Simulation summary

compound	system	functional	remark	adsorption free energy in the harmonic approximation at 200 °C and 10 Pa [eV]	adsorption free energy in the harmonic approximation at 300 °C and 10 Pa [eV]	adsorption free energy in the harmonic approximation at 400 °C and 10 Pa [eV]
Al(CH3CH(CH2)CH3)2(dmap) adsorbed on Al/Cu-terminated η2-CuAl(001) (axes b < c < a)	dmap: 1-dimethylamino-2-propoxide	optB88-vdW//rev-vdW-DF2	the same calculation in rev-vdW-DF2 missed its lab check on binding energies	-0.95	-0.63	-0.31
HCl on θ-CuAl2(101), Al/Cu termination	-	optB88-vdW//rev-vdW-DF2	the same calculation in rev-vdW-DF2 missed its lab check on binding energies	0.67	0.86	1.05
Al(N(CH3)2)3 on the Al termination of NiAl(100)	-	r2SCAN+rVV10//rev-vdW-DF2	the same calculation in rev-vdW-DF2 missed its lab check on binding energies	-2.12	-1.82	-1.51
AlCpCl2 adsorbed on Al/Ru-terminated RuAl(110)	-	optB88-vdW//rev-vdW-DF2	the same calculation in rev-vdW-DF2 missed its lab check on binding energies; an adsorbate's ring lies on the surface, and has nearly left its metal	-1.87	-1.57	-1.27